P21/m HfS3(001) on P63mc GaN(11-20) by r2SCAN+rVV10 → work of separation 0.35 J/m², shortest distance across 2.92 Å, interface dipole -0.63 eV